Q: What does r2SCAN+rVV10 give for a surface Al atom (bonded to 3 O, and to C of the adsorbate; 0.5 Å above the adsorbate-free surface's top heavy atom; one of 2 alike) beside reacted InMe3 (split into CH3In (on O) and 2 × CH3 (on Al)) on Al2O3(0001) (α phase, clean surface) (at a coverage of 0.73/nm²) (remark: other products may be lower)?
A: The minimum Al–O bond length is 1.73 Å, the distance from Al to its farthest bonded O neighbor is 1.84 Å and the Al–C bond length to the adsorbate is 1.98 Å.